Computed values

crystal; space group; method; vibrational Helmholtz energy A_vib at 50 K [meV/atom]; vibrational Helmholtz energy A_vib at 100 K [meV/atom]; vibrational Helmholtz energy A_vib at 200 K [meV/atom]; vibrational Helmholtz energy A_vib at 298 K [meV/atom]; vibrational Helmholtz energy A_vib at 600 K [meV/atom]; vibrational Helmholtz energy A_vib at 1000 K [meV/atom]
orthorhombic C₄H₄CuN₄O₆; Pmna, #53; r²SCAN+rVV10; 162; 160; 152; 139; 77; -48